Computed values

At the r2SCAN meta-GGA level, VGa (Cmcm) shows a D(E) averaged from about 0.2 eV below to about 0.2 eV above E$_{F}$ of 0.470 states/eV per atom and a ⟨v$_{F}$⟩ of 2.973 10⁵ m/s. At the DFT-LDA level, Co$_{4}$Cu$_{5}$ (I4/mmm) shows a D(E) averaged from about 0.2 eV below to about 0.2 eV above E$_{F}$ of 0.902 states/eV per atom, a spin polarisation near the Fermi level of -62.33 % and a largest on-site spin moment of 1.472 μ_B. According to r2SCAN meta-GGA, Zr$_{5}$Al (Cmmm) has a D(E) averaged from about 0.2 eV below to about 0.2 eV above E$_{F}$ of 1.032 states/eV per atom. At the DFT (PBEsol) level, BaIr2Ni (R3m) shows a D(E) averaged from about 0.2 eV below to about 0.2 eV above E$_{F}$ of 1.022 states/eV per atom, a ⟨v$_{F}$⟩ of 1.103 10⁵ m/s, a Hill-averaged shear modulus G$_{H}$ of 42.07 GPa, a Young's modulus E in the Hill approximation of 111.8 GPa, a C$_{11}$ of 310.8 GPa and a C$_{12}$ of 132.0 GPa. According to HSE06 hybrid DFT, Ta$_{2}$VSi$_{2}$C$_{5}$ (P3m1) has a D(E) averaged from about 0.2 eV below to about 0.2 eV above E$_{F}$ of 0.254 states/eV per atom. According to optB88-vdW, Pt7Ni (Fm-3m) (-1% biaxial strain in the (001) plane) has a D(E) averaged from about 0.2 eV below to about 0.2 eV above E$_{F}$ of 1.718 states/eV per atom, a spin polarisation near the Fermi level of -24.21 % and a largest on-site spin moment of 0.847 μ_B. At the DFT (PBEsol) level, Sr$_{2}$IrZn (R3m) shows a D(E) averaged from about 0.2 eV below to about 0.2 eV above E$_{F}$ of 0.717 states/eV per atom, a Hill-averaged shear modulus G$_{H}$ of 10.71 GPa, a Young's modulus E in the Hill approximation of 28.28 GPa, a C$_{11}$ of 77.88 GPa, a C$_{12}$ of 38.83 GPa and a C$_{13}$ of 8.77 GPa. According to r2SCAN meta-GGA, LuYInGa (P4mm) (remark: doubtful) has a D(E) averaged from about 0.2 eV below to about 0.2 eV above E$_{F}$ of 0.532 states/eV per atom and a ⟨v$_{F}$⟩ of 4.810 10⁵ m/s. According to r2SCAN+rVV10, Ti$_{5}$Ir$_{3}$ (P4/mmm) has a D(E) averaged from about 0.2 eV below to about 0.2 eV above E$_{F}$ of 0.579 states/eV per atom. At the rev-vdW-DF2 level, V$_{3}$S$_{2}$ (I4/mmm) shows a D(E) averaged from about 0.2 eV below to about 0.2 eV above E$_{F}$ of 0.668 states/eV per atom. According to DFT-LDA, Cu$_{2}$InN (R$\bar{3}$m) has a D(E) averaged from about 0.2 eV below to about 0.2 eV above E$_{F}$ of 0.505 states/eV per atom and a ⟨v$_{F}$⟩ of 5.663 10⁵ m/s. At the HSE06 hybrid DFT level, ZrNb$_{2}$Si$_{6}$ (C222) shows a D(E) averaged from about 0.2 eV below to about 0.2 eV above E$_{F}$ of 0.182 states/eV per atom. According to HSE06 hybrid DFT, plutonium(III) chloride (P6$_{3}$/m) ((0001) biaxial strain, ε = +4.5%) (remark: doubtful) has a D(E) averaged from about 0.2 eV below to about 0.2 eV above E$_{F}$ of 0.692 states/eV per atom and a spin polarisation near the Fermi level of 100 %. According to r2SCAN+SOC, HfZr$_{2}$ (P6/mmm) ((0001) biaxial strain, ε = -0.5%) has a D(E) averaged from about 0.2 eV below to about 0.2 eV above E$_{F}$ of 0.699 states/eV per atom, a ⟨v$_{F}$⟩ of 3.795 10⁵ m/s, an E$_{strained}$ − E$_{unstrained}$ of 0.863 meV atom⁻¹ and an avg. in-plane stress (+ = tension) of -1.227 GPa. According to TPSS, Rh$_{6}$SnSb (Fm$\bar{3}$m) has a D(E) averaged from about 0.2 eV below to about 0.2 eV above E$_{F}$ of 0.888 states/eV per atom. At the BEEF-vdW level, Co$_{4}$Al$_{3}$Ge (P4/mmm) ((001) biaxial strain, ε = -3%) shows a D(E) averaged from about 0.2 eV below to about 0.2 eV above E$_{F}$ of 0.492 states/eV per atom, a spin polarisation near the Fermi level of 5.79 %, a largest on-site spin moment of 0.552 μ_B, an E$_{strained}$ − E$_{unstrained}$ of 17.86 meV atom⁻¹ and an avg. in-plane stress (+ = tension) of -7.857 GPa. According to DFT (PBEsol), CaLaNi2As2 (P-3m1) has a D(E) averaged from about 0.2 eV below to about 0.2 eV above E$_{F}$ of 0.487 states/eV per atom, a Hill-averaged shear modulus G$_{H}$ of 44.26 GPa, a Young's modulus E in the Hill approximation of 114.2 GPa, a C$_{11}$ of 180.4 GPa, a C$_{12}$ of 92.27 GPa and a C$_{13}$ of 50.12 GPa. At the HSE06 hybrid DFT level, Lu$_{3}$AsS$_{2}$ (P$\bar{3}$m1) shows a D(E) averaged from about 0.2 eV below to about 0.2 eV above E$_{F}$ of 0.283 states/eV per atom. According to DFT-LDA, YScCuAg (P4mm) has a D(E) averaged from about 0.2 eV below to about 0.2 eV above E$_{F}$ of 0.737 states/eV per atom and a ⟨v$_{F}$⟩ of 3.864 10⁵ m/s. At the BEEF-vdW level, IrGaAl$_{2}$ (Cmcm) shows a D(E) averaged from about 0.2 eV below to about 0.2 eV above E$_{F}$ of 0.268 states/eV per atom. According to DFT-LDA, ZrCo$_{2}$P$_{2}$ (P$\bar{3}$m1) (uniaxially strained by +1% along [11$\bar{2}$0]) has a D(E) averaged from about 0.2 eV below to about 0.2 eV above E$_{F}$ of 0.846 states/eV per atom. At the DFT-LDA level, Ti$_{2}$NbMoSi$_{4}$ (Pmm2) shows a D(E) averaged from about 0.2 eV below to about 0.2 eV above E$_{F}$ of 0.573 states/eV per atom. At the DFT-LDA level, W3Te (Pm-3n) (on the lattice of Nb3Te) shows a D(E) averaged from about 0.2 eV below to about 0.2 eV above E$_{F}$ of 0.680 states/eV per atom. At the DFT (PBEsol) level, Ti$_{3}$HfC$_{2}$N$_{2}$ (Cmmm) shows a D(E) averaged from about 0.2 eV below to about 0.2 eV above E$_{F}$ of 0.317 states/eV per atom, a Hill-averaged shear modulus G$_{H}$ of 205.2 GPa, a Young's modulus E in the Hill approximation of 492.9 GPa, a Poisson's ratio from the Hill-averaged bulk and shear moduli of 0.201, a polycrystalline longitudinal elastic wave velocity v$_{l}$ of 8.483 km/s and a S-wave velocity of the polycrystalline material of 5.189 km/s.